DFT results

r2SCAN+rVV10 predicts that the reaction C2H5* → C2H5(g) (desorption of a radical) at a surface Ga atom on otherwise pristine GaP(001)-2×4 in the mixed-dimer model (one P neighbor left uncapped, A_cell = 2.36 nm²) has a Ga–C bond length in the reactant state, before scission of 1.98 Å.